near-interface Ga_Hf in an a-HfO₂/a-InGa₃Zn₂O₈ stack, 5.8 Å into the amorphous HfO2 from interface 2, at a site bonded to 7 O by TASK (remark: one site in one model; shallow levels aren't counted; includes a wider rearrangement of the stack) -> stable charge with the Fermi level at the VBM of amorphous InGa3Zn2O8 1 e, stable charge with the Fermi level at the CBM of amorphous InGa3Zn2O8 -1 e
Sn adatom on Nb(110) by r2SCAN+rVV10 (remark: this method missed its lab check on metal adatoms) -> adsorption energy from the free atom (negative if bound) -4.212 eV
SiH2(NHtBu)2 adsorbed on a free monolayer of WS2, coverage 0.72 per nm², intact by r2SCAN+rVV10 -> deformation energy of the surface 0.00 eV, deformation energy of the adsorbate 0.01 eV, interaction energy of the deformed adsorbate and surface -0.65 eV, nonlocal dispersion term of the adsorption energy -0.54 eV
α-quartz SiO₂ [P3₂21], (C_Si + Hf_Si) complex, charge +1, spin 1/2, about C1 symmetry, nucleus: O with 1 C at 1.30 Å and 1 Si at 1.69 Å, 2.74 Å from the atom with the most spin by DFT-HSE06 -> isotropic ¹⁷O hyperfine coupling a -9.22 MHz, axial ¹⁷O hyperfine coupling b (A∥ = a + 2b) -2.23 MHz, quadrupole coupling eQVzz/h of ¹⁷O -8.93 MHz, field-gradient asymmetry η 0.83, net spin on the atom (in its Voronoi cell) 0.012 electrons, net s spin on the atom (in its PAW sphere) 0.001 electrons